| compound | system | theory | remark | principal ²⁷Al hyperfine value (smallest in size) [MHz] | principal ²⁷Al hyperfine value (middle in size) [MHz] | principal ²⁷Al hyperfine value (largest in size) [MHz] |
|---|---|---|---|---|---|---|
| AlN | calcium-boron pair (CaAl–BAl), charge 0, spin 1/2, about Cs symmetry, nucleus: Al with 4 N at 1.82 to 1.91 Å, 1.91 Å from the atom with the most spin, mean of 2 alike | HSE06 | the isotropic part lacks core polarization | -23.5 | -26.9 | -27.7 |
| sapphire (Al2O3) | rhodium in an interstitial position (Rh(i)), charge 0, spin 1/2, about C1 symmetry, nucleus: Al with 6 O at 1.85 to 1.97 Å, 3.99 Å from the atom with the most spin | HSE06 | the isotropic part lacks core polarization | 13.8 | 14.0 | 17.9 |